HSE06@PBE run on LiBaF3 (space group Pm-3m) finished: calculated largest E_g near the Fermi energy = 8.869 eV, calculated highest occupied to lowest unoccupied eigenvalue gap = 8.869 eV; vs experimental value: band gap = 9.8 eV
DFT-LDA run on HfSSe (space group Cm), neutral Hf vacancy (next to 3 S and 3 Se), 27-atom cell finished: calculated largest E_g near the Fermi energy = 0.944 eV, calculated highest occupied to lowest unoccupied eigenvalue gap = 0.944 eV